Computed values

r2SCAN+rVV10 predicts that an unsupported orthorhombic GeO₂(100) film (α-PbO₂ type, Pbcn, 6 cation layers) (indexed in a 4.3 × 5.3 × 4.8 Å basis, double-sided H₂O adsorption, 1 per side per 25 Å² cell) (remark: not checked against measurements) has a mean bond length of O bound to 2 cations (at the surface) of 1.79 Å, a mean Bader charge of O bound to 2 cations (at the surface) of -1.21 e, a mean bond length of O bound to 3 cations (at the surface) of 1.89 Å, a mean Bader charge of O bound to 3 cations (at the surface) of -1.30 e, a mean bond length of OH bound to 1 cation (at the surface) of 1.79 Å and a mean Bader charge of OH bound to 1 cation (at the surface) of -0.62 e.